Computed values

| Compound | Symmetry | Case | experimental value | Theory | Remark | Result |
|---|---|---|---|---|---|---|
| SrPd2GaSi | P4/nmm | - | - | r2SCAN meta-GGA | - | lattice parameter along the a axis 4.356 Å; unit-cell parameter c 10.10 Å; theoretical density 6.903 g/cm^3; average nearest-neighbor distance 2.652 Å; smallest interatomic separation 2.453 Å |
| CaSO₄ | P6₄22, No. 181 | vanadium substituting for sulfur, 1 of 6 replaced | - | DFT (PBEsol) | - | substitution energy -0.01 eV |
| GaVO4 | Cmcm | - | - | DFT (PBEsol) | - | atomic volume 11.5 Å³ per atom |
| Hf₃Zr₃Fe₈In₂ | Cm, No. 8 | - | - | r2SCAN meta-GGA | - | theoretical Eg 0.00 eV |
| Sc₃Ni₄Ge₂Si₂ | Immm, No. 71 | Si_Ge⁰ center, 33-site supercell | - | DFT-LDA | - | electronic density of states near the Fermi level (within about 0.4 eV) 0.536 states/eV per atom |
| RaMn₂Bi₂ | I4/mmm, No. 139 | v_Bi⁰ center, 25-site supercell, all Δμ = 0 relative to the elemental phases | - | DFT (PBEsol) | - | ΔEf 2.36 eV |
| MoRh2Zn | P4/mmm | neutral Zn-on-Mo antisite, 32-atom cell, from the pure elements | - | r2SCAN meta-GGA | doubtful: it includes the strain energy of another functional's geometry | ΔEf 0.18 eV |
| Ta₅Ru₆Ni (001) surface | Immm, No. 71 | thickness t = 6.4 Å | - | SevenNet-l3i5 (machine-learned potential) | - | γ_surf 2.02 J m-2 |
| WReS₄ | P-1, No. 2 | sheet, thickness 1 layer | - | r2SCAN meta-GGA | doubtful: it includes the strain energy of another functional's geometry | E_f -0.69 eV atom⁻¹ |
| Mn4GaAl | Cmmm | (100) surface, 7.8 Å film | - | HSE06 hybrid DFT | - | theoretical Eg 0.00 eV |
| InSb2O4Br | P4/mmm | neutral Sb-on-In antisite, 32-atom cell | - | HSE06 hybrid DFT | - | theoretical widest gap in the density of states around EF 1.757 eV; theoretical energy gap between occupied and unoccupied states 1.757 eV |
| Zr₆C₅O | C2/m, No. 12 | - | - | DFT (PBEsol) | - | E_f -1.30 eV atom⁻¹ |
| AgGaOS (001) surface | P2₁/c, No. 14 | thickness t = 11.6 Å | - | r2SCAN meta-GGA | - | average nearest-neighbor distance 2.056 Å; film thickness (nucleus to nucleus) 11.09 Å; smallest interatomic separation 1.733 Å |
| cristobalite-type GeO₂ (001) surface | P4₁2₁2, No. 92 | thickness t = 5.4 Å | bulk GeO2 (rutile, P42/mnm): optical gap = 5.35 eV (direct-allowed transition) | HSE06 hybrid DFT | - | theoretical Eg 3.95 eV |
| ZnCdAs₂O₇ | P1, No. 1 | - | - | MACE-MPA-0 (machine-learned potential) | - | atomic volume 13.3 Å³ per atom |
| Hf₄GeSi | I422, No. 97 | - | - | PET-OMat-S (machine-learned potential) | - | Hill shear modulus 89.26 GPa; Hill Young's modulus EH 218.9 GPa; elastic tensor component C11 233.8 GPa; elastic tensor component C12 84.51 GPa; elastic tensor component C13 81.02 GPa; elastic tensor component C33 239.6 GPa |
| Sn2PtS4Se2 | - | sheet | - | HSE06 hybrid DFT | doubtful | conduction band minimum below the vacuum level 4.61 eV |
| YMn₄Al₈ | I4/mmm, No. 139 | - | - | PBEsol+DMFT | - | largest long-lived d-shell local moment in the paramagnetic state 1.076 μB; largest instantaneous d-shell moment m_inst 2.221 μB |
| Lu2SiGeO7 | Cm | - | - | DFT (PBEsol) | - | atomic volume 13.1 Å³ per atom |
| Y₆PAs₅ | C2/m, No. 12 | - | - | r2SCAN meta-GGA | - | electronic density of states near the Fermi level (within about 0.4 eV) 0.078 states/eV per atom |
| La₂Sc₃ (11-20) surface | R-3m, No. 166 | thickness t = 5.1 Å | - | HSEsol | - | electronic density of states near the Fermi level (within about 0.2 eV) 1.136 states/eV per atom |
| L12 Pt3Ag | Pm-3m | (311) surface, 5.9 Å film | - | r²SCAN+SOC | - | work function 5.06 eV |
| Ba₂SrCl₆ (110) surface | Immm, No. 71 | thickness t = 8.2 Å | - | r2SCAN meta-GGA | - | γ_surf 0.21 J m-2 |
| Mg3Zn4O7 | C2 | - | - | AK13 | - | theoretical widest gap in the density of states around EF 3.190 eV; theoretical energy gap between occupied and unoccupied states 3.190 eV |
| BaSrAl₄Ge₄ | Cmmm, No. 65 | - | - | WC | doubtful: it includes the strain energy of another functional's geometry | mixing energy relative to BaAl₂Ge₂ and SrAl₂Ge₂ in the I4/mmm structure 1.780 meV atom⁻¹ |
| RhPdAs (10-10) surface | P-62m, No. 189 | thickness t = 11.1 Å | - | r2SCAN meta-GGA | - | γ_surf 1.46 J m-2 |
| SrZn₃Ga | I4mm, No. 107 | Ge_Ga center, 1 of 5 replaced | - | PET-MAD-S 1.6 (machine-learned potential) | - | substitution energy -0.16 eV |
| BaTaRhO₆ | P312, No. 149 | - | - | HISS | - | magnetic moment per atom 0.22 μB/atom |
| L21 VRu₂Ga | - | - | - | r²SCAN+rVV10 | - | electronic density of states near the Fermi level (within about 0.4 eV) 0.217 states/eV per atom |
| In₂Ga₃AlAs₆ | Pmm2, No. 25 | In_Ga⁰ center (site 2 of 2), 48-site supercell, all Δμ = 0 relative to the elemental phases | - | DFT-LDA | doubtful: it includes the strain energy of another functional's geometry | ΔEf 0.12 eV |
| In₅Bi | R32, No. 155 | - | - | r2SCAN meta-GGA | - | atomic volume 27.7 Å³ per atom |
| Cd₂TaNbO₇ | Cm, No. 8 | - | - | DFT (PBEsol) | - | atomic volume 15.2 Å³ per atom |